Calculated properties

Task: estimate the r²SCAN+rVV10 result for ScInO3 [Cc] (on the lattice of ScBiO3).
Answer: effective mass of electrons 0.37 m0

Task: estimate the optB86b-vdW result for Ge4 S7 Sn3 [C2/m] (remark: doubtful: it includes the strain energy of another functional's geometry).
Answer: formation energy per atom -0.47 eV atom⁻¹

Q: What does DFT-LDA give for gallium aluminum oxide (GaAlO₃) [Pmn2₁] ((001)-plane biaxial strain: +0.5%)?
A: The effective mass of electrons is 0.39 m0.

Task: estimate the GFN1-xTB (tight binding) result for w-BN [P63mc] (+1.5% biaxial strain in the (10-10) plane).
Answer: strain energy 8.125 meV/atom and average in-plane normal stress (+ tensile, − compressive) 14.31 GPa